Simulation summary

crystal & system & theory & remark & Φ (with adsorbate) [eV] \\
\hline
clean Ru(0001) & adsorbed product of the step TiCl4 → TiCl3* + Cl*, surface concentration Γ = 0.99 nm⁻² & r2SCAN on r2SCAN+rVV10 geometries & the product may have lower forms & 4.67 \\
bare Ir(111) & intact adsorbed SO2, coverage 0.98 per nm² & r2SCAN on r2SCAN+rVV10 geometries & - & 6.12 \\
clean Mo(110) & intact adsorbed PH3, surface concentration Γ = 0.89 nm⁻² & r2SCAN on r2SCAN+rVV10 geometries & at best metastable, as a reacted form is lower & 4.39 \\